DFT results

Task: estimate the PBE result for InGaSb2 (space group P3m1).
Answer: bulk modulus 39 GPa

Task: estimate the PBE result for K3Cd2Cl7 (space group I4/mmm) (-0.75% biaxial strain in the (100) plane).
Answer: lattice constant c 25.77 Å, calculated density 2.736 g/cc, average nearest-neighbor distance 2.766 Å, smallest first-neighbour distance of cadmium 2.552 Å, distance from cadmium to the furthest atom in its first coordination sphere 2.657 Å and εzz (z normal to the (100) plane) 0.474 %

Q: What does PBEsol give for Ru2CoNi (space group R-3m) (-2.4% biaxial strain in the (11-20) plane)?
A: The density of electronic states g(E) within roughly 0.2 eV on either side of the Fermi level is 1.264 states/eV per atom, the average Fermi velocity is 3.595 10⁵ m/s, the spin polarization near the Fermi level is -1.98 %, the maximum local spin moment is 0.852 μB, the strain energy per atom is 26.38 meV/atom and the mean in-plane normal stress in the tension-positive convention is -14.80 GPa.

Task: estimate the rev-vdW-DF2 result for BiTaSe4 (space group P-6m2) (+3% biaxial strain in the (0001) plane, other dimensions held).
Answer: density of electronic states g(E) within roughly 0.2 eV on either side of the Fermi level 0.819 states/eV per atom

Task: estimate the LDA result for LiAu2PbSn2 (space group R3m).
Answer: mean atomic volume 23.2 Å³ per atom

Task: estimate the PBE result for Zr4Nb2C3N3 (space group P-3m1) (remark: doubtful: it includes the strain energy of another functional's geometry).
Answer: enthalpy of formation -1.22 eV per atom

Q: What does GW (G0W0@PBE) give for HfSiO4 (space group Cmmm) (-2% biaxial strain in the (001) plane)?
A: The calculated band gap Eg is 3.92 eV.
Measurements on unstrained HfSiO4 (amorphous) find a band gap of 6.0 eV.

Q: What does r2SCAN give for a sheet of InTe?
A: The ionization potential is 5.65 eV.

Q: What does PBEsol give for NiSi (space group Pmmn) (+2.4% biaxial strain in the (010) plane)?
A: The distance from nickel to the furthest atom in its first coordination sphere is 2.398 Å and the εzz (z normal to the (010) plane) is -3.095 %.

Task: estimate the rVV10 result for PbCdS2 (space group P4/mmm).
Answer: density of electronic states g(E) within roughly 0.2 eV on either side of the Fermi level 0.143 states/eV per atom

Q: What does optB88-vdW give for Sn2Ge3Si3 (space group Cm) (remark: doubtful: it includes the strain energy of another functional's geometry)?
A: The enthalpy of formation is 0.11 eV per atom.

Task: estimate the rev-vdW-DF2 result for 1T-HfSe2 (space group P-3m1) (remark: without LO-TO splitting).
Answer: highest optical phonon frequency at Γ 216 1/cm

Task: estimate the PBE result for HfTaMoC3 (space group C2/c).
Answer: mean atomic volume 11.3 Å³ per atom

Q: What does PBE give for Ba3HfTi2O9 (space group Cmmm)?
A: The direction-averaged hole mass mh (harmonic mean) is 1.222 m_0.

Q: What does PBE+D3(BJ) give for ReSSe (space group R3m)?
A: The calculated density is 9.231 g/cc, the average nearest-neighbor distance is 2.436 Å, the a-axis lattice constant is 3.127 Å, the lattice constant c is 18.94 Å and the ⟨dNN⟩ (Re site, 6-fold coordination) is 2.472 Å.

Q: What does r2SCAN give for Cu2ZnSnS3Se (space group P1) (P1 order with 42% unlike pairs)?
A: The total energy minus that of the P1 configuration in which 50% of pairs are unlike is 0.953 meV/atom.

Q: What does PBEsol give for Sc3Al2N5 (space group C2/m)?
A: The direction-averaged hole mass mh (harmonic mean) is 0.420 m_0.

Task: estimate the PBEsol result for Y3Sc2InN6 (space group Cm) (+3% shear strain between [100] and [010]).
Answer: direction-averaged hole mass mh (harmonic mean) 0.686 m_0, strain energy per atom 3.855 meV/atom and shear stress component 3.182 GPa

Q: What does PBE0@PBE give for H2TaNbO6 (space group R3)?
A: The calculated minimum direct band gap is 5.450 eV.

Task: estimate the HSEsol result for La2Cl3I3 (space group Amm2) (+1.5% uniaxial strain along [100]).
Answer: calculated band gap Eg 2.75 eV

Q: What does r2SCAN give for Sn3Ge3Si2 (space group P3m1) (+0.5% biaxial strain in the (11-20) plane)?
A: The density of electronic states g(E) within roughly 0.2 eV on either side of the Fermi level is 0.037 states/eV per atom.

Q: What does PBE give for Li2CuTeS3I (space group Cm) (remark: without LO-TO splitting)?
A: The highest optical phonon frequency at Γ is 363 1/cm.

Task: estimate the SevenNet-l3i5 (machine-learned potential) result for wurtzite CuCl (space group P63mc) (-0.5% biaxial strain in the (0001) plane).
Answer: frequency of the lowest Γ-point optical mode (negative values denote imaginary frequencies) 32.03 1/cm

Task: estimate the AM05 result for Ag3Sb (space group P-6m2) (+2% biaxial strain in the (0001) plane) (remark: doubtful).
Answer: density of electronic states g(E) within roughly 0.2 eV on either side of the Fermi level 0.367 states/eV per atom and average Fermi velocity 9.268 10⁵ m/s

Task: estimate the LDA result for a 2D form of In3Ga3Se4Te2 (remark: doubtful).
Answer: ionization potential 5.80 eV

Q: What does PBE give for VRuO4 (space group Cmmm) (-1.2% uniaxial strain along [001])?
A: The mean atomic volume is 10.2 Å³ per atom.

Q: What does SevenNet-l3i5 (machine-learned potential) give for Ge3C (space group P2/m) (-1.2% biaxial strain in the (001) plane) (remark: doubtful: it relaxed to a cell whose proportions differ from the given one's by over 8%)?
A: The mean atomic volume is 18.5 Å³ per atom.

Task: estimate the LDA result for PbTi2SiO8 (space group P3m1) (at 1 GPa).
Answer: me* 0.74 m_0

Q: What does PBE0 give for HgAl2Te4 (space group I-4) (at 2 GPa)?
A: The calculated band gap Eg is 2.45 eV.

Task: estimate the PBEsol result for Ni5S8 (space group C2/m) (-2% biaxial strain in the (001) plane).
Answer: calculated band gap Eg 0.00 eV

Task: estimate the rev-vdW-DF2 result for W4Se3Te5 (space group Pm).
Answer: density of electronic states g(E) within roughly 0.4 eV on either side of the Fermi level 0.264 states/eV per atom

Q: What does PBEsol give for Al2AsN (space group Cm) (-0.5% biaxial strain in the (010) plane)?
A: The mean atomic volume is 15.5 Å³ per atom.